Bi31MoAs16S31Cl (Pm) by r2SCAN+rVV10 (remark: the magnetic order is undecided) -> net magnetic moment 0.05 μB/atom
Y2Zr2N3 (C2/m) by r²SCAN -> net magnetic moment 0.00 μB/atom